Simulation summary

PBEsol+DMFT at 600 K gives columbite-type ZnV₂O₆ a magnetic-ion contribution to the states at the poorer edge of the DMFT gap (0 if there is no gap or a wide band sets it) of 0.00 %. r2SCAN+rVV10 gives the (13-3) surface of MgZn₂Te₃ (Cc) a surface energy σ of 0.4 J m-2. r2SCAN gives HfMnAl (Cmcm) a theoretical density of 8.66 g cm⁻³, an energy relative to competing phases of -19 meV atom⁻¹, an E_coh of 4.80 eV per atom and a D(EF) of 0.58 per eV per atom. r2SCAN predicts that Hf₂ZrN₄ (Cmcm) (plane: (0 0 1), along: 1 0 0) has a τ_ideal of 15.6 GPa and a shear strain at peak stress of 30 %. HSE06 gives Cr₅O₁₂ (Pbcn) a formation energy of -1.6 eV per atom. Experimentally, it has a formation enthalpy of -2888.9 kJ/mol (298 K). r2SCAN predicts that MnFe₂Ga₃ (Cmmm) has a formation energy of -0.2 eV per atom. r2SCAN+rVV10 gives InGeSe₃ (R-3) a theoretical density of 5.52 g cm⁻³, an energy relative to competing phases of -44 meV atom⁻¹ and an E_coh of 3.48 eV per atom. HSE06 predicts that ordered Ba₁.₅Sr₀.₅NF (Cm) has a calculated direct band gap of 2.17 eV. r2SCAN gives Ca₃LaCr₂Ti₂O₁₂ (Pm) a theoretical density of 4.85 g cm⁻³, an energy relative to competing phases of 7 meV atom⁻¹ and an E_coh of 6.22 eV per atom. r2SCAN+U gives Li₂Mo(PO₄)₂ (P-3) a shear modulus μ of 33 GPa and an elastic modulus of 87 GPa. r2SCAN gives Sr2NiNbO6 (I4/m) a theoretical density of 5.86 g cm⁻³, an energy relative to competing phases of 5 meV atom⁻¹, an E_coh of 5.86 eV per atom and a D(EF) of 0.10 per eV per atom. HSE06 predicts that CaVSiO₅ (P2₁/c) has a formation energy of -3.0 eV per atom. r2SCAN predicts that BaCaMgP₂ (Cmc2₁) has a theoretical density of 3.30 g cm⁻³, an energy relative to competing phases of -26 meV atom⁻¹ and an E_coh of 3.79 eV per atom. derived from the RPA on the spins' coupling (on r2SCAN+U's orbitals) predicts that MnSeO₃ (Pnma) has an EFM − E_AFM for the lowest antiparallel configuration (RPA) of 12 meV per magnetic atom. r2SCAN predicts that CeCrN2 (Pnma) has a formation energy of -1.3 eV per atom. HSE06 with spin-orbit coupling predicts that Bi₂O₂(SO₄) (C2/c) has a difference between the direct and fundamental band gaps (HSE06+SOC) of 0.54 eV and a decrease in the HSE06 bandgap on including SOC of 0.66 eV. r2SCAN gives Ag₂HgTeBr₂ (Cmc2₁) a theoretical density of 6.36 g cm⁻³, an energy relative to competing phases of 16 meV atom⁻¹ and an E_coh of 2.23 eV per atom. r2SCAN predicts that ordered Sr₀.₂₅Ca₀.₇₅O (Pm-3m) has a bulk modulus K of 110 GPa. r2SCAN+U+rVV10 predicts that Ca₂V₃O₈ (C2/m) has a shear modulus μ of 57.9 GPa and an elastic modulus of 152 GPa. r2SCAN predicts that Pu₃Co (Cmcm) has a formation energy of 0.0 eV per atom. r2SCAN+U predicts that Mn₂CrSbO₆ (R3) has a calculated direct band gap of 2.44 eV. r2SCAN gives the (110) surface of Ta2WRu (Fm-3m) an electron work function of 4.7 eV. r2SCAN predicts that ordered Ta₀.₇₅Nb₀.₂₅VO₅ (Pm) has a theoretical density of 4.18 g cm⁻³, an energy relative to competing phases of 0 meV atom⁻¹ and an E_coh of 6.58 eV per atom. r2SCAN predicts that HfAu₄ (I4/m) has a bulk modulus K of 163 GPa.